Calculated properties

- single interstitial Ni atom in a-HfAl2O5, charge 0, mean over cells: r2SCAN+rVV10 on r2SCAN geometries (remark: not checked against measurements; a learned potential made the glass) ΔE‡ for 10 Å migration from the lowest-energy site 2.00 eV
- single interstitial Ir atom in a-Zr2Al2O7, charge +1, mean over cells: DD-PBE0 on r2SCAN geometries (remark: not checked against measurements; a learned potential made the glass; a lower path may be missing) ΔE‡ for 10 Å migration from the lowest-energy site 3.94 eV
- single interstitial Ga atom in a-HfO2, charge +3, mean over cells: HSE06 on r2SCAN geometries (remark: not checked against measurements; a learned potential made the glass; may be too low, as a lower state was found; a lower path may be missing; a saddle is unconfirmed) ΔE‡ for 10 Å migration from the lowest-energy site 3.72 eV
- single interstitial Ir atom in a-MgAl2O4, charge 0, mean over cells: DD-PBE0 on r2SCAN geometries (remark: not checked against measurements; a learned potential made the glass; a lower path may be missing) ΔE‡ for 10 Å migration from the lowest-energy site 2.55 eV
- an extra Li atom in amorphous TiSi2O6, charge +1, mean over cells: HSE06 on r2SCAN geometries (remark: not checked against measurements; a learned potential made the glass) ΔE‡ for 10 Å migration from the lowest-energy site 0.82 eV
- single interstitial Al atom in a-As2Se3, charge +1, mean over cells: r²SCAN (remark: this method missed its lab check; a learned potential made the glass; the guest binds to a flaw of the glass in some cells) ΔE‡ for 10 Å migration from the lowest-energy site 1.83 eV
- an extra Rh atom in amorphous SiOₓ with x = 1.75, charge 0, mean over cells: r2SCAN+rVV10 on r2SCAN geometries (remark: not checked against measurements; the glass is a bond-switching model) ΔE‡ for 10 Å migration from the lowest-energy site 2.07 eV
- single interstitial Ga atom in a-ZrO2, charge +3, mean over cells: DD-PBE0 on r2SCAN geometries (remark: not checked against measurements; a learned potential made the glass) ΔE‡ for 10 Å migration from the lowest-energy site 3.58 eV
- single interstitial Ir atom in a-ZrO2, charge +1, mean over cells: r²SCAN (remark: not checked against measurements; a learned potential made the glass; a saddle is unconfirmed) ΔE‡ for 10 Å migration from the lowest-energy site 3.38 eV
- an extra W atom in amorphous SiO2 of ordinary density, built by bond switching, charge +1, mean over cells: HSE06 on r2SCAN geometries (remark: not checked against measurements; the glass is a bond-switching model; a lower path may be missing; an electronic state is unsure) ΔE‡ for 10 Å migration from the lowest-energy site 2.29 eV
- single interstitial Ru atom in a-TiSi2O6, charge +2, mean over cells: HSE06 on r2SCAN geometries (remark: not checked against measurements; a learned potential made the glass; an electronic state is unsure) ΔE‡ for 10 Å migration from the lowest-energy site 2.08 eV
- an extra Ni atom in amorphous GeO2, charge +2, mean over cells: PBEsol on r2SCAN geometries (remark: not checked against measurements; a learned potential made the glass) ΔE‡ for 10 Å migration from the lowest-energy site 1.33 eV
- single interstitial Ni atom in a-Si2N2O, charge 0, mean over cells: r2SCAN+rVV10 on r2SCAN geometries (remark: not checked against measurements; a learned potential made the glass) ΔE‡ for 10 Å migration from the lowest-energy site 2.33 eV
- single interstitial Ge atom in a-InGaZnO4, charge +4, mean over cells: r2SCAN+rVV10 on r2SCAN geometries (remark: not checked against measurements; a learned potential made the glass; a lower path may be missing; charge or spin leaves the guest in some cells) ΔE‡ for 10 Å migration from the lowest-energy site 4.04 eV
- single interstitial Ta atom in a-Al2O3, charge 0, mean over cells: DD-PBE0 on r2SCAN geometries (remark: not checked against measurements; a learned potential made the glass; an electronic state is unsure; a lower path may be missing) ΔE‡ for 10 Å migration from the lowest-energy site 4.73 eV
- single added Zn atom in borophosphosilicate glass of composition B:P:Si = 3:2:14, charge 0, mean over cells: PBEsol on r2SCAN geometries (remark: not checked against measurements; the glass is a bond-switching model) ΔE‡ for 10 Å migration from the lowest-energy site 1.90 eV